Computed values

r²SCAN+rVV10//rev-vdW-DF2 predicts that Ru(Me-amd)(CO) adsorbed on Ru(0001) precovered with 9.8 O per nm² (1.02 nm² cell, Me-amd: N,N'-dimethylacetamidinate) (remark: the same calculation in rev-vdW-DF2 missed its lab check on clean surfaces; it binds differently on the clean surface) has a shift in adsorption energy vs. the clean surface (positive if weaker) of 1.51 eV.
rev-vdW-DF2 gives Mo(CH2CHCH2)Cp(CO)2 adsorbed on Mo(110) precovered with 4.6 O per nm² (1.75 nm² cell) (remark: this method missed its lab check on clean surfaces; it may split as it lands) a shift in adsorption energy vs. the clean surface (positive if weaker) of 0.53 eV.
rev-vdW-DF2 predicts that adsorbed HCO on Rh(111) with preadsorbed O at 7.9 atoms/nm² (1.01 nm² cell) (remark: this method missed its lab check on clean surfaces; the layer rearranges into a higher form than its reference, and a lower one may exist; an adsorbed state may be short-lived; the search may have missed a lower arrangement of the layer) has a shift in adsorption energy vs. the clean surface (positive if weaker) of 0.95 eV.
RPBE//rev-vdW-DF2 predicts that atomic hydrogen adsorbed on the Ir(111) surface with 1.9 preadsorbed acetylacetonate ligands per nm² (1.61 nm² cell, acac: acetylacetonate) (remark: the same calculation in rev-vdW-DF2 missed its lab check on clean surfaces; the clean surface's cell may differ in width) has a shift in adsorption energy vs. the clean surface (positive if weaker) of 0.01 eV.